We ran DSH on TlLiNaPO4 (I-4) and found that its theoretical band gap is 6.0 eV.